Computed values

Task: estimate the PBEsol ΔSCF on r2SCAN+rVV10 geometries result for a C atom (bonded to 2 O and C) of intact adsorbed acetic acid on SiO2 (amorphous, dried, strained and exposed Si, free OH: 1.4/nm²) (coverage 0.69 per nm²) (remark: its lab check passed, but had no case like this; one small patch, and a learned potential made the glass; the surface is metastable, as it has a lower form; at best metastable, as a reacted form is lower; less sure, as electrons probably drifted into a level that the hole pulls down).
Answer: EB(C 1s) (adsorbate-free surface E_vac = 0, calibrated to one experimental line) 296.06 eV

Q: What does r2SCAN ΔSCF on r2SCAN+rVV10 geometries give for a C atom (bonded to 3 H and N; one of 8 alike) of intact adsorbed Hf(NMe2)4 on bare Ru(0001) (coverage 0.99 per nm²) (remark: its lab check passed, but had no case like this)?
A: The carbon 1s electron binding energy below the Fermi level after calibration against a single experimental peak is 285.51 eV.

Task: estimate the PBEsol ΔSCF on r2SCAN+rVV10 geometries result for a C atom (in a molecule with no bond to the surface; bonded to 2 O and C) of intact adsorbed acetic acid on silicon (100) surface (2×1) whose dimers each carry one hydrogen atom and one OH group, with all the groups on the same side of the row (coverage 0.85 per nm²) (remark: at best metastable, as a reacted form is lower; less sure, as electrons probably drifted into a level that the hole pulls down; a charge-transfer final state, so the main line may lie higher).
Answer: EB(C 1s) (adsorbate-free surface E_vac = 0, calibrated to one experimental line) 292.83 eV

Task: estimate the HSE06 ΔSCF on r2SCAN+rVV10 geometries result for a C atom (bonded to 2 H, C and S) of intact adsorbed EtSH on bare (0001) surface of α-Al2O3 (coverage 0.73 per nm²) (remark: its lab check passed, but had no case like this).
Answer: EB(C 1s) (adsorbate-free surface E_vac = 0, calibrated to one experimental line) 291.34 eV

Q: What does r2SCAN ΔSCF on r2SCAN+rVV10 geometries give for a C atom (bonded to H and 2 C; one of 5 alike) of intact adsorbed PhSH on Mo(110)-(2×1)-O (θ = 1/2, 3-fold hollow sites) (coverage 0.89 per nm²) (remark: its lab check passed, but had no case like this)?
A: The carbon 1s electron binding energy below the Fermi level after calibration against a single experimental peak is 284.44 eV.

Q: What does PBEsol ΔSCF on r2SCAN+rVV10 geometries give for a C atom (in C13H17Hf; bonded to 3 C and Hf; one of 2 alike) of the adsorbed product of the step O-H* + Hf(MeCp)2Me(OMe) → O-Hf(MeCp)2Me* + MeOH on OH-terminated m-HfO2(-111) (terminal OH: 2.3 nm⁻², bridging OH: 2.3 nm⁻²) (coverage 0.76 per nm²) (remark: its lab check passed, but had no case like this; the product may have lower forms)?
A: The EB(C 1s) (adsorbate-free surface E_vac = 0, calibrated to one experimental line) is 289.68 eV.

Q: What does r2SCAN ΔSCF on r2SCAN+rVV10 geometries give for a C atom (in C2H6B; bonded to 3 H and B) of reacted BMe3 (split into C2H6B (on Ir) and CH3 (on Ir)) on clean Ir(111) (coverage 0.98 per nm²) (remark: its lab check passed, but had no case like this; other products may be lower)?
A: The carbon 1s electron binding energy below the Fermi level after calibration against a single experimental peak is 282.92 eV.

Task: estimate the r2SCAN ΔSCF on r2SCAN+rVV10 geometries result for a C atom (in C6H20N4Ta; bonded to 3 H and N; one of 6 alike) of the adsorbed product of the step N-Ta(NMe2)4* + NH3 → N-Ta(NH2)(NMe2)3* + HNMe2 (earlier: Ta(NMe2)5 binds at N-H and loses NMe2 as HNMe2) on β-Si3N4(0001) with 6.0 NH2 and 6.0 NH per nm² (coverage 0.67 per nm²) (remark: its lab check passed, but had no case like this; the product may have lower forms).
Answer: EB(C 1s) (adsorbate-free surface E_vac = 0, calibrated to one experimental line) 289.79 eV